NbSSe, sheet | WC | density of electronic states g(E) within roughly 0.2 eV on either side of the Fermi level 0.893 states/eV per atom
BiSbSe3 (R3m) | PET-MAD-S 1.6+D3(BJ) (machine-learned potential) (remark: without LO-TO splitting) | highest phonon wavenumber at q = 0 (without LO–TO splitting) 202 cm-1
CuCoAl (Pmmm) | DFT (PBEsol) | density of electronic states g(E) within roughly 0.2 eV on either side of the Fermi level 0.592 states/eV per atom | average electron speed at the Fermi level 4.639 10⁵ m/s | isotropic shear modulus μ (Hill approximation) 67.09 GPa | polycrystalline Young's modulus (Hill) 173.1 GPa | Voigt-Reuss-Hill Poisson ratio ν_VRH 0.290 | aggregate compressional wave velocity V_P 6.135 km/s
periclase (MgO), under biaxial strain of +1% in the (001) plane | DFT (PBE) | calculated energy gap 4.33 eV; vs lab value: unstrained MgO (Fm-3m): band gap = 7.7 eV (direct, optical)
Cu4SeTe3 (P-6m2) | PET-OMat-S (machine-learned potential) | elastic stiffness c11 83.75 GPa | elastic stiffness c12 81.82 GPa | elastic stiffness c13 62.33 GPa | elastic stiffness c33 85.11 GPa | elastic stiffness c44 -6.37 GPa
RuPdNi2Si2Ge2 (Pm) | DFT (PBEsol) | density ρ 8.076 g/cc | mean nearest-neighbor separation 2.355 Å | cell length a 5.519 Å | unit cell dimension b 3.150 Å | c-axis lattice parameter 6.226 Å | ∠(a, c) of the conventional cell 90.72 deg
GaAlO3 (Cm), +2% biaxial strain in the (001) plane, other dimensions held | PBE+D3(BJ) (remark: doubtful) | directional harmonic mean hole mass ⟨1/m_h*⟩⁻¹ 4.568 m₀
KLaO2 (R-3m) | GW (G₀W₀@PBE) | calculated energy gap 5.27 eV